Computed values

magnesium oxide MgO, at 300 K within the relaxation time approximation
functional: HSE06 (partly with r2SCAN force constants) + Boltzmann transport (3- and 4-phonon and isotope scattering)
phonon frequency at 10% cumulative lattice thermal conductivity: 1.3 THz
phonon frequency at 50% cumulative lattice thermal conductivity: 6.4 THz
phonon frequency at 90% cumulative lattice thermal conductivity: 12 THz